Simulation summary

Crystal & Symmetry & Case & Method & Result \\
\hline
Cs$_2$Li$_2$PuS$_4$ & No. 12 & - & r2SCAN+rVV10 & average Bader volume of Cs 36.0 Å3; average Bader volume of Li 3.5 Å3; average Bader volume of Pu 19.0 Å3; average Bader volume of S 33.3 Å3 \\
Y$_2$IrSn$_2$ & No. 12 & 193Ir Mössbauer spectrum & r2SCAN meta-GGA & isomeric shift of iridium referred to Ir metal 0.31 mm/s \\